Within GW (G0W0 from HSE06), Sn2Pb2SSe3 (P3m1) is found to have a calculated bandgap energy of 1.44 eV.